DFT results

| formula | space group | case | functional | result |
|---|---|---|---|---|
| trigonal CdZnSe2 | No. 156 | -1.2% biaxial strain in the (0001) plane | DFT (PBEsol) | softest optical mode frequency at q = 0 (negative if unstable) 39.03 cm-1 |
| rhombohedral Ti3Nb2V2N7 | No. 160 | +2.25% biaxial strain in the (0001) plane, other dimensions held | PET-MAD-S 1.6 (machine-learned potential) | strain energy Es 16.67 meV per atom; ⟨σ∥⟩ (tension positive) 11.86 GPa |